## Ti3Fe8Al (P3m1), Mn substitutional on Ti (next to 1 Al, 12 Fe and 3 Ti), 1/9 substitution
DFT-PBEsol results
substitution energy E_sub: 1.42 eV

## CdCoOS(100) slab (P4/nmm), slab thickness = 11.2 Å
DFT-HSE06 results
remark: doubtful: the run may have ended in a false, metastable or unconverged electronic or spin state
workfunction: 4.40 eV